DFT results

According to DFT (r2SCAN), Mn1 Ni12 Sn3 [P4/mmm] has an avg. Bader charge (Mn) of 0.69 e, an avg. Bader charge (Ni) of -0.20 e and an avg. Bader charge (Sn) of 0.57 e.

At the DFT (r2SCAN) level, Co3 Ge2 [P-6m2] shows an avg. Bader charge (Co) of -0.05 e and an avg. Bader charge (Ge) of 0.07 e.

According to DFT (r2SCAN), ZrCu4Ga [F-43m] has an avg. Bader charge (Zr) of 1.54 e, an avg. Bader charge (Cu) of -0.36 e and an avg. Bader charge (Ga) of -0.11 e.

According to DFT (r2SCAN), In3 Mn1 Pd4 [P4/mmm] has an avg. Bader charge (Mn) of 0.88 e, an avg. Bader charge (Pd) of -0.67 e and an avg. Bader charge (In) of 0.60 e.